Task: estimate the hybrid DFT (HSE06) result for As$_2$BaNiZn (I-4m2) (remark: doubtful: it includes the strain energy of another functional's geometry).
Answer: energy of formation -0.65 eV/atom

Q: What does DFT-PBEsol give for Sc2C (Fd-3m)?
A: The bulk modulus is 86 GPa.

Task: estimate the DD-r2SCANH result for F₃KRb₂ (I4/mmm).
Answer: theoretical band gap 9.09 eV

Task: estimate the PET-OMAD-S (machine-learned potential) result for As$_2$Ga$_3$In$_3$Sb$_4$ (Pmm2).
Answer: bulk modulus 48 GPa

Task: estimate the DFT (r2SCAN) result for BaPtSiZn$_2$ (I4mm).
Answer: volume 20.6 Å³/atom

Task: estimate the GAM result for TiAl3-type Pd$_3$V.
Answer: theoretical band gap 0.00 eV

Task: estimate the DFT-PBEsol result for Cs2Sr2PAs (P4mm).
Answer: elastic Debye temperature 146.1 K

Task: estimate the r2SCAN+rVV10 result for HfFeIrZn (F-43m) (remark: doubtful: the run may have ended in a false, metastable or unconverged electronic or spin state).
Answer: density of states within about 0.2 eV of the Fermi level 1.276 states/eV per atom, mean Fermi velocity 2.281 10⁵ m/s, spin polarisation near the Fermi level -63.77 % and largest spin moment on one atom 2.456 μB

Q: What does rSCAN give for GaTaO4 (Cmmm)?
A: The mean electron mass is 0.66 m_e.

Q: What does DFT (r2SCAN) give for Bi2TlO4F (C2/m) (remark: without LO-TO splitting)?
A: The top optical phonon is 480 cm-1.

Q: What does DFT-PBEsol give for Ag$_2$Al$_2$La (I4/mmm) (ε_[110] = +3%, uniaxial)?
A: The lowest optical phonon at the zone centre (negative if imaginary) is 44.68 cm⁻¹.

Task: estimate the PET-MAD-S 1.6 (machine-learned potential) result for BaCaF$_8$Sn (Cm).
Answer: transverse speed of sound in a polycrystal 1.940 km/s and elastic Debye temperature 258.3 K